DFT results

With HSE, we obtain for Pd on Al's site in Ga7AlAs8 (space group F-43m) (an ordered alloy) a r_min(Pd–As), charge state q = -2 of 2.42 Å and an off-center displacement of Pd (charge state -2) of 0.08 Å.